{"formula": "rhombohedral RbYIn₂Br₆", "sg": "R3", "case": "lattice parameters set to RbYIn₂Cl₆ values", "xc": "HSE06", "electron effective mass [m_e]": 1.80}
{"formula": "rhombohedral Sr₃Bi₂Se₆", "sg": "R3̄m", "case": "-2.4% [11̄00] uniaxial strain", "xc": "r2SCAN+D3(BJ)", "lattice constant a [Å]": 4.227, "lattice constant c [Å]": 61.94, "density [g/cm³]": 5.913, "mean distance to the nearest neighbour [Å]": 2.989, "shortest distance from Se to its first shell of neighbours [Å]": 2.855, "longest distance from Se to its first shell of neighbours [Å]": 3.125}
{"formula": "tetragonal CaRuC", "sg": "P4/nmm", "case": "at a pressure of 1.5 GPa", "xc": "r2SCAN+SOC", "volume [Å³/atom]": 18.5}
{"formula": "monoclinic C₁₀H₄N₄S₄", "sg": "P2₁/c", "xc": "HSE06+D3", "shortest distance from C to its first shell of neighbours [Å]": 1.079, "longest distance from C to its first shell of neighbours [Å]": 1.441}
{"formula": "In3Ga2Sb5", "sg": "I-4m2", "xc": "PBEsol", "remark": "without LO-TO splitting", "highest zone-center phonon [cm-1]": 207}
{"formula": "Ag3TlGa2S6", "sg": "I-4", "case": "on the lattice of Ag3TlGa2Se6", "xc": "r2SCAN", "elastic constant C33 [GPa]": 46.01, "elastic constant C44 [GPa]": 26.26, "Poisson's ratio (Hill average)": 0.230, "longitudinal speed of sound in a polycrystal [km/s]": 3.445, "transverse speed of sound in a polycrystal [km/s]": 2.039, "elastic Debye temperature [K]": 226.1}
{"formula": "tetragonal Ba₂Cu₂AsSbF₂", "sg": "P4mm", "xc": "vdW-DF-cx", "remark": "doubtful: it includes the strain energy of another functional's geometry", "formation energy [eV/atom]": -1.83}
{"formula": "monoclinic AsCl₅", "sg": "P2₁/c", "case": "lattice parameters set to SbCl₅ values", "xc": "HSE06+D3", "computed band gap [eV]": 2.76}
{"formula": "cubic Na₂LiCoH₆", "sg": "Fm3̄m", "xc": "PBEsol", "remark": "without LO-TO splitting", "highest zone-center phonon [cm-1]": 1908}
{"formula": "orthorhombic MnGa₂PO₈", "sg": "Cmmm", "xc": "PBEsol", "formation energy [eV/atom]": -1.76}
{"formula": "orthorhombic Ti₂VMoSe₈", "sg": "Pmm2", "xc": "r2SCAN+rVV10", "formation energy [eV/atom]": -0.95}
{"formula": "rhombohedral W₂Ru₅", "sg": "R3̄m", "xc": "r2SCAN", "density of states within about 0.2 eV of the Fermi level [states/eV per atom]": 1.075}
{"formula": "rhombohedral FeNiTi₂O₆", "sg": "R3", "xc": "PBEsol", "magnetic moment [μB/atom]": 0.60}
{"formula": "monoclinic Na₂ZnSiS₄", "sg": "Pc", "case": "lattice parameters set to Ag₂ZnSiS₄ values", "xc": "PBEsol", "remark": "doubtful", "hole mass (harmonic mean over directions) [m_e]": 1.972}
{"formula": "triclinic Fe₉Al₈In₄", "sg": "P1", "case": "under biaxial strain of +1.5% in the (100) plane", "xc": "r2SCAN", "magnetic moment [μB/atom]": 0.92}
{"formula": "Li2YScS4", "sg": "P2/m", "xc": "HSE06", "computed smallest direct gap [eV]": 2.642}
{"formula": "trigonal ZrTiVN₃", "sg": "P3m1", "case": "under biaxial strain of -1.5% in the (112̄0) plane", "xc": "SCAN+rVV10", "computed band gap [eV]": 0.00}
{"formula": "tetragonal TiMo₅Ge₂", "sg": "P4̄m2", "case": "at a pressure of 12 GPa", "xc": "LAK", "density of states within about 0.2 eV of the Fermi level [states/eV per atom]": 0.410}
{"formula": "Ga5H9", "sg": "I4mm", "case": "at 0.5 GPa", "xc": "PET-MAD-S 1.6+D3(BJ) (machine-learned potential)", "volume [Å³/atom]": 16.1}
{"formula": "tetragonal K₅AgO₂Se", "sg": "P4/mmm", "case": "-2% [001] uniaxial strain", "xc": "HSE06", "mean transverse strain [%]": 0.591}
{"formula": "PtS2", "sg": "P63mc", "case": "on the lattice of PbS2", "xc": "rev-vdW-DF2", "electron effective mass [m_e]": 0.35}
{"formula": "triclinic C₂₀H₁₀N₄O₂", "sg": "P1̄", "case": "at a pressure of 4 GPa", "xc": "LDA", "computed band gap [eV]": 1.01}
{"formula": "PtPd2Au", "sg": "P4/mmm", "case": "+2% biaxial strain in the (001) plane", "xc": "PET-OMat-S (machine-learned potential)", "energy relative to the unstrained cell [meV/atom]": 3.570, "mean in-plane stress, positive in tension [GPa]": 1.755}
{"formula": "rhombohedral Fe₂Sb₃", "sg": "R3̄c", "case": "under biaxial strain of -1.5% in the (0001) plane", "xc": "PBEsol+SOC", "density of states within about 0.2 eV of the Fermi level [states/eV per atom]": 0.747, "largest spin moment on one atom [μB]": 0.491, "largest orbital moment on one atom, in size [μB]": 0.023}
{"formula": "Pb2MgSi2O7", "sg": "P-421m", "case": "on the lattice of Ca2MgSi2O7", "xc": "PBEsol", "mean distance to the nearest neighbour [Å]": 1.747, "mean distance from the Pb site to its 8 nearest neighbours [Å]": 2.617}
{"formula": "chalcopyrite-type ZnSnSb₂", "xc": "HSE06", "volume [Å³/atom]": 31.7}
{"formula": "monoclinic CCl₃F₃Ge", "sg": "C2/m", "xc": "rev-vdW-DF2", "computed band gap [eV]": 4.77}
{"formula": "hexagonal ordered In₀.₅Ga₀.₅S₀.₅Se₀.₅", "sg": "P6₃mc", "xc": "BEEF-vdW", "volume [Å³/atom]": 28.2}
{"formula": "orthorhombic In₂BSbAs₂", "sg": "Imm2", "case": "[100] axis strained by +1%, remaining dimensions unchanged", "xc": "PBEsol", "computed band gap [eV]": 0.00}
{"formula": "tetragonal Mg₅PdIn₂", "sg": "I4/mmm", "case": "under biaxial strain of +0.5% in the (001) plane", "xc": "r2SCAN", "strain normal to the (001) plane [%]": -0.504}
{"formula": "CsSrBi", "sg": "P4/nmm", "case": "at 3 GPa", "xc": "PBEsol", "hole mass (harmonic mean over directions) [m_e]": 0.633, "median energy of the optical transitions [eV]": 3.242}
{"formula": "rhombohedral Y₃AsO₆", "sg": "R3̄", "xc": "r2SCAN", "elastic constant C33 [GPa]": 193.3, "elastic constant C44 [GPa]": 56.04, "Poisson's ratio (Hill average)": 0.324, "longitudinal speed of sound in a polycrystal [km/s]": 6.695, "transverse speed of sound in a polycrystal [km/s]": 3.418, "elastic Debye temperature [K]": 469.4}